Within transition-state theory on rev-vdW-DF2//r²SCAN+rVV10, (cyclopentadienyl)tris(dimethylamido)hafnium adsorbed on a full inhibitor layer of 1,2,4-triazole (bound by triazole → C2H3N3*; 2.7 per nm²), less one molecule per cell, on bare W(110) (1.48 nm² cell) (remark: not checked against measurements; with estimated vibrations) is found to have a molecular desorption activation energy from the local Arrhenius slope at 250 °C of 2.21 eV, a base-10 logarithm of the rate constant for desorption of the intact molecule in s⁻¹ at 150 °C of -2.3, a base-10 logarithm of the rate constant for desorption of the intact molecule in s⁻¹ at 250 °C of 2.7 and a base-10 logarithm of the rate constant for desorption of the intact molecule in s⁻¹ at 350 °C of 6.1. Within rev-vdW-DF2, the loss of one I atom from adsorbed SiI3CH2CHCH2 to the Ni/Si-terminated NiSi(111) surface, leaving SiI2CH2CHCH2* and I* (remark: not checked against measurements) is found to have a ΔE_rxn (species adsorbed separately) of -1.77 eV. the S–Sn pair (neutral atoms, isolated) (state: lowest found, energy reference: free atoms) was studied in scalar-relativistic PBE0 (remark: not checked against measurements), where its interaction energy ΔE_int at 0.6 Å equals 864.3 eV, its interaction energy ΔE_int at 0.7 Å equals 518.9 eV, its interaction energy ΔE_int at 0.8 Å equals 312.1 eV, its interaction energy ΔE_int at 0.9 Å equals 193.8 eV, its interaction energy ΔE_int at 1 Å equals 124.6 eV and its interaction energy ΔE_int at 1.1 Å equals 81.99 eV. the abstraction MoO2Br2(g) + H(g) → MoO2Br(g) + HBr(g) was studied in transition-state theory with Eckart tunneling on PW6B95-D3(BJ)//ωB97X-D3(BJ) (remark: not checked against measurements; a far lower saddle may exist; another path may be far faster), where its log₁₀[k∞(100 °C)/(cm³ molec⁻¹ s⁻¹)] equals -13.8, its log₁₀[k∞(200 °C)/(cm³ molec⁻¹ s⁻¹)] equals -13.1, its log₁₀[k∞(300 °C)/(cm³ molec⁻¹ s⁻¹)] equals -12.7 and its log₁₀[k∞(400 °C)/(cm³ molec⁻¹ s⁻¹)] equals -12.3. The metal atom (of those within 4 Å) whose 1s level changes most at interstitial H (charge +1) in amorphous indium zinc oxide with an atomic In:Zn ratio of 1:2 was studied in HSE06 ΔSCF on r²SCAN geometries (remark: not checked against measurements; a learned potential made the glass; without the cell's charged background, about 0.2 eV higher per unit of positive charge; some sites aren't minima in HSE06; some sites include a lasting rearrangement of the glass), where its Zn 2p binding energy minus its mean value in the defect-free film (averaged over 4 Zn sites) equals 0.39 eV, its lowest Zn 2p chemical shift from the mean zinc binding energy in the defect-free film (4 sites where the atom is zinc) equals -0.02 eV and its Zn 2p chemical shift with respect to the average Zn 2p binding energy in the defect-free film, highest of 4 sites where that atom is zinc equals 0.56 eV. The etch step (*NH)3SiF + H(g) → (*NH)2SiF• + *NH2 (H• breaking the Si-N back bond, from the N side; NH in place of three of the site's O neighbours) on α-cristobalite SiO2(101) with a single-silanol density of 4.9 × 10^14 cm⁻² (A = 1.63 nm² per surface cell) was studied in r²SCAN+rVV10 (remark: the saddle covers only part of the step), where its difference in zero-point energy between the transition state and the adsorbed state (TS minus adsorbed) equals 0.20 eV and its zero-point vibrational energy correction to the TS energy, with separated reactants as the zero of energy equals 0.25 eV. Within r²SCAN on HSE06 geometries, a defect pair of an oxygen interstitial and an oxygen interstitial in beta-Ga2O3 (charge -1, spin 1/2, about Ci symmetry, nucleus: Ga with 6 O at 1.92 to 2.08 Å, 4.4 Å from the atom with the most spin, mean of 2 alike) (remark: this charge is never the stable one) is found to have an e²qQ/h for ⁶⁹Ga of 10.5 MHz and an atomic spin population (Voronoi partitioning) of 0.002 electrons. Within HSE06 at r²SCAN's lattice, a defect pair of a silicon-on-carbon antisite and an interstitial oxygen atom in 4H-SiC [P63mc, no. 186] (4H polytype, 0 charge state, C1 symmetry) (remark: the structure changed as it relaxed) is found to have a mean O–Si distance (defect O to 2 Si neighbours) of 1.600 Å and a 2nd shortest Si–O bond length at the defect of 1.616 Å. Within HSE06 ΔSCF on r²SCAN+rVV10 geometries, a surface Hf atom (bonded to 6 O, and to S of the adsorbate; 1.8 Å below the adsorbate-free surface's top heavy atom) beside intact adsorbed PhSH on monoclinic HfO2(-111) hydroxylated to 2.3 bridged and 2.3 terminal OH groups/nm² (areal coverage of 0.76 per square nanometer) (remark: its lab check passed, but had no case like this; less sure for a transition metal in a compound) is found to have a Hf 4f7/2 relative binding energy (substrate line set to zero) of 0.05 eV. antipolar orthorhombic (Pbca) Hf0.5Zr0.5O2 with Si on 6.25% of the cation sites (clamped to the polar phase's (111) plane at -2% biaxial strain, in its own lowest orientation, one quasi-random Hf15Zr15Si2O64 cell) was studied in PBEsol (remark: not checked against measurements), where its smallest of the three pseudocubic lattice parameters equals 4.964 Å, its intermediate axis length of the pseudocubic unit cell equals 5.024 Å and its long-axis lattice parameter of the pseudocubic cell equals 5.174 Å. Within r²SCAN with semicore states, a Ga atom (bonded to 5 O at 1.89 to 2.14 Å) in amorphous indium gallium oxide with an atomic In:Ga ratio of 1:1 (melt-quench model no. 4, without defects) (remark: such values missed their lab check; a learned potential made the glass) is found to have a nuclear quadrupole coupling constant C_Q of ⁷¹Ga of -19.6 MHz. a coherent epitaxial Cu layer on clean c-TaN(100) was studied in rev-vdW-DF2 (remark: the same calculation in r2SCAN+rVV10 missed its lab check on wetting; depends on the slab's thickness, as the crystal is unstable; includes a change of the substrate itself; a form with a torn or sheared substrate is lower; a soft, vacancy-free slab, unlike the real crystal; the slab's layers can slide, which moves energies by 0.2 eV), where its ΔE per atom for adding monolayer 2 from unstrained bulk metal equals -0.27 eV. Within LAK on r²SCAN geometries, a Ga atom (neighbours O at 1.84, 1.85, 1.98 and 2.28 Å; H at 1.60 Å; nearest metal Ga at 3.03 Å; 1.6 Å from the defect) at an O vacancy holding one H (charge +1; as H on metal; the missing O was bonded to 3 Ga; nearest metals Ga at 1.8 Å, Ga at 2.0 Å, Ga at 2.2 Å, Ga at 3.1 Å and Zn at 3.1 Å) in amorphous In-Ga-Zn-O (In:Ga:Zn = 1:4:1) (remark: such values missed their lab check; a learned potential made the glass) is found to have a nuclear quadrupole coupling constant C_Q of ⁷¹Ga of -21.8 MHz and an EFG tensor asymmetry of 0.83. copper substituted for silicon at the coincidence interface between silicon-terminated CoSi2(111) and beta-Si3N4(0001) (1 solute per 0.49 nm², 4:1 surface unit cell match, twist angle 0°, Si3N4 strain -1.2% and -1.2%) was studied in r²SCAN (remark: not checked against measurements; an idealized interface, with no sites tried inside the Si3N4), where its solute segregation energy to the energetically preferred site from a substitutional site in bulk CoSi2 (negative if bound) equals -0.46 eV. PbCa [P4/mmm, no. 123] (r2SCAN-relaxed structure) was studied in r²SCAN + Boltzmann transport with a constant mean free path (remark: not checked against measurements; the lattice has imaginary phonons at 295 K in one or more functionals), where its transverse orbital magnetoresistance ratio averaged over three axes for field times mean free path of 100 T nm equals 1.3 %, its transverse orbital magnetoresistance ratio averaged over three axes for field times mean free path of 1000 T nm equals 28 %, its orbital LMR at B × MFP = 100 T nm (mean of three axes) equals 0.38 % and its orbital LMR at B × MFP = 1000 T nm (mean of three axes) equals 10 %. The reaction [C4H9S]* + RuCpEt(CO)2 → Et* + [C4H9S]Ru(C5H5)(CO)2 (RuCpEt(CO)2 = dicarbonyl(cyclopentadienyl)(ethyl)ruthenium) at a full inhibitor layer of butanethiol (bound by BuSH → C4H9S* + ½ H2; 5.7 per nm²) on bare Ru(0001) (1.57 nm² cell, gas at 10 Pa) was studied in transition-state theory on rev-vdW-DF2//r²SCAN+rVV10 (remark: not checked against measurements; from a constrained structure, not a true saddle; with estimated vibrations), where its common logarithm of the forward reaction rate coefficient (per second, from the adsorbed state) at 250 °C equals -46.8. Pca2₁ ZrO2 with 3.12% Ba on cation sites, compensated by vacancies on 1.56% of O sites ((111) epitaxial film, biaxial strain of +1%, alloy modelled by one Zr31BaO63 SQS, spatially uniform switching by oxygen transit through the metal planes, via Pbcm) was studied in LDA (remark: not checked against measurements), where its barrier height for polarization switching equals 135.4 meV per formula unit, its ΔE(reversed − initial), same dopant site occupancy equals 1.6 meV per formula unit and its half of the polarisation reversal 2P_s along the c-axis equals 64.8 μC/cm2. Within r²SCAN, an In atom (bonded to 6 O; to 5 O without the defect; 3.64 Å from the defect) at interstitial H (charge -1; as H on metal; nearest metals Ga at 1.6 Å, Zn at 2.4 Å, In at 2.7 Å, In at 3.3 Å and In at 3.3 Å) in amorphous In-Ga-Zn-O (In:Ga:Zn = 2:1:1) (remark: such values missed their lab check, which had only other elements; a learned potential made the glass; usually not the lowest form at this charge; the sign means little, as η is near 1) is found to have a ¹¹⁵In C_Q of 204 MHz and an EFG tensor asymmetry of 0.91. Within rev-vdW-DF2, the reaction cod* → cyclo[CH2CH2CHCHCH2CHCHCH]* + H* on Rh(211) (cod: 1,5-cyclooctadiene) (remark: this method missed its lab check) is found to have an activation barrier relative to the adsorbed reactant of 0.34 eV and an apparent activation energy relative to the gas-phase reactant of -2.39 eV. HfCl4 adsorbed on a full inhibitor layer of HCOOH (bound by HCOOH + NH2* → CHO2* + NH3; 4.3 per nm²), less one molecule per cell, on a-Si3N4 with 4.3 NH2/nm² and 4.3 NH/nm² (10 Pa gas pressure, 1.16 nm² cell) was studied in transition-state theory on HSE06-D3(BJ)//r²SCAN+rVV10 (remark: not checked against measurements; one patch of a glass that a learned potential made; the slab has a lower form; with estimated vibrations), where its log10 of the fractional coverage of physisorbed or chemisorbed intact molecules in equilibrium with the gas at 250 °C, not counting reactions equals 0.0. gaseous TaCl4(NSi2H6) (NSi2H6: disilylamido) was studied in PBE0-D3(BJ), where its shortest center-to-ligand Ta-Cl distance equals 2.292 Å, its d_max(Ta-Cl), center to ligand equals 2.336 Å, its d(Ta-N), centre to ligand equals 1.910 Å, its intrinsic atomic orbital partial charge on the central tantalum equals 1.38 e and its central-atom Ta charge from Bader charge analysis equals 2.64 e. Within HSE06, a calcium substitutional on aluminum in alpha-Al2O3 [R-3c, no. 167] (lowest-energy structure taken separately for each charge) (remark: not checked against measurements) is found to have a V_rel (q = -1, EF = VBM) of 12.7 Å³, a relaxation volume in charge state -1 with the Fermi level at the conduction band minimum of 4.5 Å³, a linear strain dependence of the formation energy under in-plane biaxial tension on (001), defect charge -1, Fermi level pinned at the valence band edge of -473 meV/% and a dE_f/dε (uniaxial stress ∥ [100], tensile ε > 0, q = -1, EF = E_VBM) of -166 meV/%. Within a collision-limit estimate on CCSD(T)//PBE0-D3(BJ), the gas-phase reaction Sb(CF3)Cl2 → SbCl2 + CF3 (remark: not checked against measurements) is found to have a log10 of an upper bound on the high-pressure rate constant in s⁻¹ at 200 °C of -5.3, a log10 of an upper bound on the high-pressure rate constant in s⁻¹ at 300 °C of -1.1 and a log10 of an upper bound on the high-pressure rate constant in s⁻¹ at 400 °C of 1.9. TiAl2 [Cmmm, no. 65] (exact stoichiometry, axes chosen so that b > a) was studied in PBEsol + transition-state theory with r²SCAN vibrations (remark: the same calculation in r2SCAN missed its lab check on diffusion in compounds; a lower path may exist), where its Arrhenius activation energy of the a-axis net-transport diffusion coefficient (not the tracer one) of Ti at 300 °C equals 3.80 eV, its log10 of the mass-transport (non-tracer) diffusion coefficient of Ti along the a axis in cm²/s at 100 °C equals -51.8, its log10 of the mass-transport (non-tracer) diffusion coefficient of Ti along the a axis in cm²/s at 300 °C equals -33.9 and its log10 of the mass-transport (non-tracer) diffusion coefficient of Ti along the a axis in cm²/s at 400 °C equals -29.0. atomic helium (one atom) on free-standing pristine ML 1H-WSe2 (in its well within the opening) was studied in r²SCAN+rVV10, where its distance from the midplane of the sheet equals 0.00 Å, its Bader charge q on the He atom equals -0.09 e, its d_min(guest He–sheet W) equals 1.77 Å, its pore expansion ⟨Δr∥⟩ (mean in-plane displacement of the nearest atoms, positive away from the guest) equals 0.20 Å, its largest shift in position of a sheet atom equals 0.25 Å and its magnetic moment from the integrated net spin density equals 0.00 μ_B. Within B2GP-PLYP-D3(BJ)//ωB97X-D3(BJ), the gas-phase dissociative electron attachment e⁻ + Co(CO)2(NO)(CNMe) → Co(CO)2(CNMe)⁻ + NO (CNMe: methyl isocyanide) (remark: not checked against measurements; the double hybrid and the other functionals disagree) is found to have a 0 K thermochemical threshold energy of -2.22 eV. adsorbed H2O2 on hydroxylated anatase-TiO2(001), 4.7 terminal OH/nm² (undissociated, 0.78 molecules/nm²) was studied in HSE06-D3//r²SCAN+rVV10 (remark: not checked against measurements; the real surface's reconstruction is left out), where its adsorption energy (negative if bound) equals -0.64 eV. Within PBEsol, Pca2₁ Hf0.5Zr0.5O2 with 3.12% Ca on cation sites, compensated by vacancies on 1.56% of O sites (film orientation (001), biaxial strain 0%, alloy model: one Zr16Hf15CaO63 SQS, domain state: single, tensor axes: 1 = long axis, 3 = P direction from the fluorite reference) (remark: not checked against measurements) is found to have an e33 piezoelectric coefficient of -1.28 C/m², an e31 piezoelectric coefficient of -1.24 C/m², an e32 piezoelectric coefficient of -1.52 C/m², an e15 piezoelectric coefficient of -0.20 C/m² and an e24 piezoelectric coefficient of 0.68 C/m². Within r²SCAN+rVV10//rev-vdW-DF2, surface-bound SiBrN(CH3)2 on silicon-terminated TaSi2(10-12) (remark: the same calculation in rev-vdW-DF2 missed its lab check) is found to have a ΔEf (references: CH4(g), NH3(g), SiH4(g), HBr(g), H2(g)) of -0.67 eV. Within LAK on r²SCAN geometries, a Zn atom (bonded to 4 O at 1.89 to 2.02 Å) in amorphous In-Ga-Zn oxide (In:Ga:Zn = 4:2:3) (defect-free, quenched sample 6) (remark: such values missed their lab check; a learned potential made the glass) is found to have a C_Q(⁶⁷Zn) of -12.9 MHz. Within DLPNO-CCSD(T)/CBS//B3LYP-D4 plus ωB97M-V/SMD solvation with no outer waters, the aqueous equilibrium [In(H2O)6]³⁺ + CO3²⁻ ⇌ [In(HCO3)(OH)(H2O)4]⁺ + H2O (ligand, in any protonation state: carbonate) (remark: the same calculation in ωB97M-V/SMD missed its lab check; the method's mean absolute error on like measurements is 9.5 log units) is found to have a binding constant expressed as log10 K at 25 °C of 29.7. Within a collision-limit estimate on ωB97M-V//PBE0-D3(BJ), the gas-phase reaction Ti(NH2)(NMe2)3 → Ti(NMe2)3 + NH2 (remark: not checked against measurements) is found to have a log10 of an upper bound on the high-pressure rate constant in s⁻¹ at 200 °C of -22.6, a log10 of an upper bound on the high-pressure rate constant in s⁻¹ at 300 °C of -15.7 and a log10 of an upper bound on the high-pressure rate constant in s⁻¹ at 400 °C of -10.8.